DFT results

Calculations on gaseous As(SH)3 with PBE0-D3(BJ) yield a total dipole moment of 2.21 D, a HOMO energy level of -6.99 eV, a computed HOMO-LUMO separation of 5.80 eV, a zero-point vibrational correction of 75.1 kJ/mol, a standard absolute molar entropy, 298 K of 367 J/(mol K) and a harmonic frequency of the strongest IR band of 378 cm^-1.